DFT results

We ran HSE06 on O_i point defect near the interface of a-Al2O3 on a-In3GaZn2O8 (in the amorphous In3GaZn2O8 layer, 2.8 Å away from interface 1, +2 state bound to 1 In + 1 O + 1 Zn, -2 state to 1 Al + 2 In + 1 Zn) (remark: one site in one model; the glass itself may hold the carrier; not converged with the cell's size; its depth differs with its charge; this method missed its lab check) and found that its Et − Ev (0/-2), a-In3GaZn2O8 is 1.61 eV, its trap depth below the conduction band of amorphous In3GaZn2O8, 0/-2 transition is 0.66 eV, its Et − Ev (0/-2), a-Al2O3 is 1.45 eV and its trap depth below the conduction band of amorphous Al2O3, 0/-2 transition is 3.99 eV.